Computed values

| Formula | Space group | Case | Theory | Remark | Result |
|---|---|---|---|---|---|
| Tl4Al4P4Sb3As | #156 | - | DFT (PBE) | doubtful: the cell and its end members may not have kept one structure | alloy formation enthalpy from the P3m1 parent compounds TlAlPAs and TlAlPSb 5.709 meV per atom |
| β-Ge3N4 | P63/m | Al substituting for Ge, 8.33% Al | DFT (PBEsol) | doubtful | total magnetic moment per cell 0.278 Bohr magnetons; maximum atom-resolved spin moment 0.149 Bohr magnetons |
| Pt2Mo-type VNi2 | Immm | (001) surface, 11.3 Å film | DFT (PBE) | - | work function Φ 4.54 eV |
| PdAu | #10 | (001) slab, 4.6 Å thick | EAM (force field) | - | specific surface energy 1.17 J/m² |
| sodium tetrathioarsenate | #114 | (001) slab, 18.0 Å thick | rev-vdW-DF2 | - | calculated minimum vertical band gap 1.555 eV |
| NaAlAsI | #69 | (110) slab, 8.8 Å thick | DFT (PBE) | - | ⟨dNN⟩ 2.665 Å; film thickness t from the outermost nuclear positions 7.974 Å; closest atom–atom distance 2.364 Å |
| LiCu3 | #139 | neutral Li monovacancy, supercell of 32 atoms | r2SCAN meta-GGA | doubtful | N(E) within ~0.4 eV of EF 0.307 states/eV per atom |
| HfV3Si4Ge4 | C222 | - | DFT (PBE) | doubtful: it includes the strain energy of another functional's geometry | alloy formation enthalpy from the F222 parent compounds VSiGe and HfSiGe 34.76 meV per atom |
| elemental phosphorus | - | sheet | MS2 | - | ionisation energy 6.48 eV |
| InSb3Te6 | R3m | As substituting for Te (site 2 of 6), 1 in 24 | DFT-LDA | doubtful | N(E) within ~0.4 eV of EF 0.191 states/eV per atom |
| zinc-blende aluminum monophosphide | - | N incorporated on the P sublattice, substitution level 1/16 | DFT (PBE) | - | unit-cell edge length a 5.430 Å; mean dopant-site bond length (CN = 4) 2.006 Å; volume change per atom -4.056 % |
| Hf5Te4 | #87 | (001) slab, 3.8 Å thick | DFT (PBE) | doubtful: the gap is so narrow that the bands may be crossed or inverted | calculated energy gap 0.12 eV |
| MgAu2Al | P63/mmc | neutral Al vacancy, 32-atom cell | DFT (PBE) | - | avg. 1NN radial relaxation around the defect (+ outward, − inward) 0.014 Å; largest displacement magnitude among host-lattice atoms 0.088 Å |
| alpha-gallium germanium telluride | - | sheet, layer number N = 1 | PBE+D3(BJ) | - | ionisation energy 5.00 eV |
| TaNbGa6 | #67 | (110) slab, 9.2 Å thick | DFT (PBE) | - | N(E) within ~0.2 eV of EF 0.607 states/eV per atom |
| InAlN2 | P3m1 | - | DFT (PBEsol) | - | unit-cell edge length a 3.318 Å; c 16.27 Å |